At the r2SCAN level, the cubic Co12Pt17 (100) surface [I-43m] shows a work function of 4.97 eV.